First-principles data

InMe3 adsorbed on amorphous Si3N4 with 4.3 NH2 and 4.3 NH per nm², coverage 0.86 per nm², intact by r2SCAN+rVV10 (remark: one small patch, and a learned potential made the glass; the surface is metastable, as it has a lower form; at best metastable, as a reacted form is lower in r2SCAN+rVV10) => shortest In_ads–N_surf bond distance 2.38 Å, largest Δr(In–C) upon adsorption 0.032 Å